DFT results

yttrium oxycyanamide [P-3m1, #164]
functional: r2SCAN+D4
Vzz(N): 1.50 10²¹ V/m²
field-gradient asymmetry (Vxx − Vyy)/Vzz at the N nucleus: 0.00
¹⁴N NQR frequency ν_+: 0.558 MHz